Calculated properties

With r2SCAN, we obtain for Au1 Ba2 Sr2 (P4/mmm, no. 123) an average Bader charge of Ba of 0.49 e, an average Bader charge of Sr of 0.65 e and an average Bader charge of Au of -2.28 e.

With r2SCAN+U, we obtain for Cu₂FeO₂(BO₃) ludwigite an electron band mass of 19.00 m_0.

Calculations on Rb2PuHCl6 (P-1) with r2SCAN+U yield a H quadrupolar coupling constant CQ (absolute value) of 0.043 MHz and a highest zero-field quadrupole resonance frequency of the H nuclei of 0.032 MHz.

With r2SCAN+rVV10, we obtain for H2 O4 Si1 Yb1 (P2₁/c, no. 14) a formation energy from the elements of -2.37 eV/atom.

With r2SCAN, we obtain for Hf1 Nb1 O4 (P2₁/c, no. 14) a shear modulus G of 87.0 GPa, a modulus of elasticity of 232 GPa, a Poisson's ratio σ of 0.33, a ρ_calc of 7.55 g/cm3, an inverse volume compressibility of 234 GPa and a universal anisotropy index A^U of 1.9.

With r2SCAN, we obtain for Hf4 Rh1 Zn1 (P4/mmm, no. 123) a Fermi-level density of states of 0.56 per eV per atom.

With r2SCAN, we obtain for O6 Sb1 Ti1 Yb1 (P312, no. 149) a hole eff. mass (ab plane) of 9.9 m_0 and a mh* (∥ c) of 9.2 m_0.

Calculations on CaSn(BO3)2 (R-3) with r2SCAN yield an elastic stiffness C15 of 12.3 GPa.

Calculations on C3H4N4 (P21/c) with r2SCAN+rVV10 yield an energy spacing of the two uppermost valence bands of 0.00 eV.

As measured, MgH2 (P42/mnm) has a bulk modulus of 45 GPa (TiO2 type). With r2SCAN, we obtain for α-magnesium hydride a bulk modulus K of 53 GPa.

With HSE06, we obtain for Cs1 Gd1 S1 Se1 (P6̄m2, no. 187) a theoretical bandgap energy of 2.79 eV.

Calculations on Ca3 In3 Pt2 (P6̄2m, no. 189) with r2SCAN yield a N(EF) with SOC of 0.61 per eV per atom.